Simulation summary

DD-PBE0 on HSE06 geometries predicts that aluminum-site silver (Ag_Al) in wurtzite aluminum nitride (P63mc) (charge -1, spin 1/2, about C3v symmetry, nucleus: Al with 4 N at 1.84 to 1.91 Å, 4.97 Å from the atom with the most spin, mean of 3 alike) (remark: the isotropic part lacks core polarization) has a ²⁷Al isotropic hyperfine coupling constant of 2.05 MHz and an axial part b of the aluminum-27 hyperfine interaction (A∥ = A_iso + 2b) of 0.82 MHz. r2SCAN with semicore states predicts that an O atom (bonded to 3 Ga at 1.83 to 1.92 Å) in amorphous In-Ga-Zn-O (In:Ga:Zn = 1:3:2) (defect-free quenched configuration #8) (remark: such values missed their lab check; a learned potential made the glass) has a ¹⁷O quadrupole coupling C_Q (eQV_zz/h) of 6.57 MHz.